* ScPd₆Ga₂ [#12]: r2SCAN nearest neighbours (Pd–Ga) 2.51 Å, nearest neighbours (Sc–Pd) 2.59 Å
* VNi₄Pt₃ [#139]: r2SCAN nearest neighbours (Ni–Pt) 2.55 Å, nearest neighbours (V–Ni) 2.55 Å
* La3Ir3Ga8 [Immm]: r2SCAN nearest neighbours (Ir–Ga) 2.56 Å, nearest neighbours (La–Ir) 3.06 Å, nearest neighbours (La–Ga) 3.13 Å
* Cu₃ZnW₄O₁₆ [#1]: r²SCAN+U nearest neighbours (W–O) 1.77 Å, nearest neighbours (Cu–O) 1.95 Å, nearest neighbours (Zn–O) 2.00 Å
* Au₂BiSb [#166]: r²SCAN+rVV10 nearest neighbours (Au–Sb) 2.82 Å, nearest neighbours (Au–Bi) 2.94 Å
* YAuIn₅ [#123]: r2SCAN nearest neighbours (Au–In) 2.85 Å, nearest neighbours (In–In) 3.15 Å, nearest neighbours (Y–In) 3.24 Å
* Sn₂Se₃ [#62]: r²SCAN+rVV10 nearest neighbours (Sn–Se) 2.65 Å
* VNi₁₂Zn₃ [#123]: r2SCAN nearest neighbours (Ni–Ni) 2.46 Å, nearest neighbours (V–Ni) 2.46 Å, nearest neighbours (Ni–Zn) 2.49 Å
* C₁₂H₁₂CoN₁₀O₂ [#41]: r²SCAN+rVV10 nearest neighbours (O–H) 0.97 Å, nearest neighbours (C–H) 1.08 Å, nearest neighbours (N–N) 1.32 Å, nearest neighbours (C–N) 1.33 Å, nearest neighbours (C–C) 1.38 Å, nearest neighbours (Co–O) 2.02 Å
* NdYCrN₄ [#11]: r2SCAN nearest neighbours (Cr–N) 1.69 Å, nearest neighbours (Y–N) 2.34 Å, nearest neighbours (Nd–N) 2.49 Å
* Ba₄Sn₂F [#139]: r2SCAN nearest neighbours (Ba–F) 2.67 Å, nearest neighbours (Ba–Sn) 3.53 Å
* MgRuSi [#107]: r2SCAN nearest neighbours (Ru–Si) 2.42 Å, nearest neighbours (Mg–Ru) 2.80 Å
* BaAg₂ZrS₄ [#23]: r²SCAN+rVV10 nearest neighbours (Zr–S) 2.42 Å, nearest neighbours (Ag–S) 2.45 Å, nearest neighbours (Ba–S) 3.28 Å
* TlBi₂ [#191]: r²SCAN+rVV10 nearest neighbours (Bi–Bi) 3.27 Å, nearest neighbours (Tl–Tl) 3.37 Å
* BaPdSbO₆ [#149]: r2SCAN nearest neighbours (Pd–O) 1.98 Å, nearest neighbours (Sb–O) 1.99 Å, nearest neighbours (Ba–O) 2.69 Å
* C₉H₁₃Cl₂N₃O₄PtS [#2]: r²SCAN+rVV10 nearest neighbours (O–S) 1.48 Å, nearest neighbours (N–Pt) 2.01 Å, nearest neighbours (Pt–Cl) 2.32 Å
* Rb3NaCr2Cl9 [P-3m1]: r²SCAN+U+rVV10 nearest neighbours (Cr–Cl) 2.37 Å, nearest neighbours (Na–Cl) 2.65 Å, nearest neighbours (Rb–Cl) 3.48 Å
* SnHSe₂ [#6]: r²SCAN+rVV10 nearest neighbours (H–Se) 1.49 Å, nearest neighbours (Sn–Se) 2.49 Å
* Ni₁₂CuSn₃ [#123]: r2SCAN nearest neighbours (Ni–Cu) 2.46 Å, nearest neighbours (Ni–Ni) 2.46 Å, nearest neighbours (Ni–Sn) 2.59 Å
* Ca₃SeO₆ [#14]: r2SCAN nearest neighbours (Se–O) 1.80 Å, nearest neighbours (Ca–O) 2.25 Å
* Sr3Ga3Si2 [Cmcm]: r2SCAN nearest neighbours (Ga–Ga) 2.40 Å, nearest neighbours (Ga–Si) 2.47 Å, nearest neighbours (Sr–Ga) 3.20 Å, nearest neighbours (Sr–Si) 3.22 Å
* CaNi₂Cu₃ [#191]: r2SCAN nearest neighbours (Ni–Cu) 2.44 Å, nearest neighbours (Ca–Ni) 2.86 Å
* Hg₃MnBr₈ [#166]: r²SCAN+U+rVV10 nearest neighbours (Mn–Br) 2.72 Å, nearest neighbours (Hg–Br) 2.80 Å
* Li4V(BO3)2 [Pnnm]: r²SCAN+U nearest neighbours (B–O) 1.36 Å, nearest neighbours (Li–O) 1.86 Å, nearest neighbours (V–O) 2.19 Å
* PbNpIrO₆ [#163]: r2SCAN nearest neighbours (Ir–O) 2.00 Å, nearest neighbours (Np–O) 2.09 Å, nearest neighbours (Pb–O) 2.52 Å
* Ge₃AsTe₄ [#44]: r²SCAN+rVV10 nearest neighbours (Ge–Te) 2.79 Å, nearest neighbours (As–Te) 2.95 Å
* La₂Rh₃Bi₂ [#199]: r2SCAN nearest neighbours (Rh–Bi) 2.69 Å, nearest neighbours (La–Rh) 2.82 Å
* Rb₃Ho₂TmO₆ [#12]: r2SCAN nearest neighbours (Tm–O) 2.27 Å, nearest neighbours (Ho–O) 2.29 Å, nearest neighbours (Rb–O) 2.90 Å
* ordered SnAs₀.₇₅P₀.₂₅ [#123]: r2SCAN nearest neighbours (Sn–P) 2.78 Å, nearest neighbours (Sn–As) 2.84 Å
* MgNiSi₂ [#63]: r2SCAN nearest neighbours (Ni–Si) 2.37 Å, nearest neighbours (Mg–Ni) 2.50 Å
* Mg₂CuAu₄In [#166]: r2SCAN nearest neighbours (Cu–Au) 2.68 Å, nearest neighbours (Mg–Au) 2.69 Å, nearest neighbours (Au–In) 2.87 Å
* Li3HSe [Pm-3m]: r2SCAN nearest neighbours (Li–H) 1.97 Å, nearest neighbours (Li–Se) 2.78 Å